* wurtzite GaN (P63mc), Mn on Ga's site next to P on N's site, charge 0, spin 2, about C3v symmetry, nucleus: Mn with 3 N at 1.99 Å and 1 P at 2.24 Å, part of the defect and with the most spin: PBEsol on HSE06 geometries (remark: transition-metal guests' couplings missed their lab check; the orbital term is left out, and may be large) isotropic hyperfine constant a of ⁵⁵Mn -76.8 MHz, uniaxial hyperfine parameter b of manganese-55 (defined by A∥ = a + 2b) -26.3 MHz